Cs3Al2H3F6 (#194) by r2SCAN+rVV10 => E_form -2.53 eV per atom
Tl2WO6 (#150) by r2SCAN+U => computed minimum direct energy gap 1.53 eV